According to PW91, the neutral point defect Mo_Ga in Mo6GaSb (space group Pm-3) (32-site supercell, all Δμ = 0 relative to the elemental phases) (remark: doubtful: it includes the strain energy of another functional's geometry) has an energy of formation of 1.5 eV.
According to revPBE+D3(BJ), the neutral point defect Va_As in ordered InP0.5As0.5 (space group P-4m2) (32-site supercell, all Δμ = 0 relative to the elemental phases) (remark: doubtful: it includes the strain energy of another functional's geometry) has an energy of formation of 2.1 eV.
At the WC level, the neutral point defect Va_W in ditungsten boride (W2B) (space group I4/mcm) (in-plane strain: -2% biaxial, plane: (001), cell size: 24 atoms, μ_B at the B-rich limit) (remark: doubtful: it includes the strain energy of another functional's geometry) shows an energy of formation of 2.4 eV.
At the LDA level, the neutral point defect Al_Se in ordered AlSe0.5S0.5 (space group P-6m2) (32-site supercell, all Δμ = 0 relative to the elemental phases) shows an energy of formation of 4.0 eV.
At the r2SCAN level, the neutral point defect Sn_Pb (site 2 of 2) in Pb3Ti2SnO9 (space group Cmm2) (30-site supercell, all Δμ = 0 relative to the elemental phases) (remark: doubtful: it includes the strain energy of another functional's geometry) shows an energy of formation of 0.4 eV.
According to r2SCAN, a neutral vanadium antisite on the Ti site in TiVO4 (space group P-42_1m) (24-site supercell, all Δμ = 0 relative to the elemental phases) (remark: doubtful: it includes the strain energy of another functional's geometry) has an energy of formation of 1.9 eV.
At the PBEsol level, the neutral point defect Va_Cd (site 1 of 3) in ordered Cd0.5Hg0.5Te (space group Cm) (36-site supercell, all Δμ = 0 relative to the elemental phases) shows an energy of formation of 2.1 eV.
At the LDA level, the neutral point defect Va_Al (site 3 of 6) in Al3As2Sb (space group P3m1) (36-site supercell, all Δμ = 0 relative to the elemental phases) (remark: doubtful: it includes the strain energy of another functional's geometry) shows an energy of formation of 3.9 eV.
At the r2SCAN+rVV10 level, the neutral point defect Va_Ir in SrIrP (space group P2_13) (24-site supercell, all Δμ = 0 relative to the elemental phases) (remark: doubtful: it includes the strain energy of another functional's geometry) shows an energy of formation of 1.9 eV.
At the r2SCAN level, the neutral point defect Va_Al in ordered Al0.25Ga0.75N (space group P3m1) (32-site supercell, all Δμ = 0 relative to the elemental phases) shows an energy of formation of 9.0 eV.
At the SCAN level, the neutral point defect Va_Ti in Ti2CS MAX phase (32-site supercell, all Δμ = 0 relative to the elemental phases) (remark: doubtful: it includes the strain energy of another functional's geometry) shows an energy of formation of 4.6 eV.
According to PBEsol, the neutral point defect Va_Hf in ordered Hf0.5Ti0.5IrSi2 (space group Pm) (32-site supercell, all Δμ = 0 relative to the elemental phases) has an energy of formation of 1.3 eV.